DFT results

According to DD-PBE0 on HSE06 geometries, the boron-magnesium pair (B_C–Mg_Si) in 4H-silicon carbide (4H polytype, charge -2, spin 1/2, on the quasi-cubic site of C and the quasi-cubic site of Si, about C3v symmetry, nucleus: Si with 1 B at 1.89 Å and 3 C at 1.89 to 1.92 Å, 1.89 Å from the atom with the most spin, mean of 3 alike) has a spin-up minus spin-down electron count in the atom's Voronoi cell of 0.020 electrons. At the r2SCAN on HSE06 geometries level, the lanthanum-tungsten pair (La_Zr–W_Hf) in ordered Hf₀.₅Zr₀.₅O₂ [#7] (polar orthorhombic phase, Hf and Zr in alternate (001) planes, charge -2, spin 3/2, about C1 symmetry, nucleus: Zr with 7 O at 2.05 to 2.25 Å, 3.38 Å from the atom with the most spin) shows a spin-up minus spin-down electron count in the atom's Voronoi cell of 0.012 electrons.